Calculated properties

Crystal & Symmetry & System & Method & Remark & Result \\
\hline
SnGaInZnN₄ & Pm & - & r2SCAN & - & theoretical energy gap 0.0 eV \\
NbMoPtAl5 & Pmm2 & - & r2SCAN & - & λe-ph 0.366; electron MFP at room temperature 5.559 nm \\
MgCdO2 & Pmmn & - & LDA & doubtful: it includes the strain energy of another functional's geometry & total energy with respect to the R3̄m structure 10.56 meV per atom \\
Ta2Nb3HfC6 & P3m1 & - & r2SCAN & - & V/N 11 Å3/atom \\
BaNaOH & P4/nmm & - & r2SCAN & - & V/N 17 Å3/atom \\
Ca₅Se₄Te & I4/m & - & PBEsol & - & theoretical energy gap 1.7 eV \\
Ga2Te3 & Imm2 & - & PET-OMAD-S (machine-learned potential) & without LO-TO splitting & highest-frequency Γ mode without LO–TO splitting 223 cm⁻¹ \\
K₂CsBr₃ & Immm & at 4 GPa & r2SCAN & - & softest optical mode frequency at q = 0 (negative if unstable) 30.39 cm⁻¹; ε∞ (isotropic average) 2.698; n_avg (long-wavelength limit, mean over directions) 1.643 \\